DFT results

| Crystal | Symmetry | Method | Result |
|---|---|---|---|
| InTi$_2$C MAX phase | - | r2SCAN | elastic stiffness C11 305 GPa; elastic stiffness C12 70.7 GPa; elastic stiffness C13 57.4 GPa; elastic stiffness C33 266 GPa; elastic stiffness C44 93.2 GPa |
| C5H6ClNO5 | P-1 | r2SCAN+rVV10 shifted to the HSE06 gap | refractive index in the long-wavelength limit 1.72; electronic contribution to the dielectric constant 2.96; n(589 nm) 1.76; zero-frequency electronic birefringence Δn(0) 0.326; Δn(589 nm) 0.374; Abbe coefficient 24 |
| CsNbF6 | R-3 | GW (G0W0 from r2SCAN) | computed bandgap energy 10.01 eV |
| TiMnSb | Pnma | r2SCAN | net magnetic moment μ 0.67 μB per atom |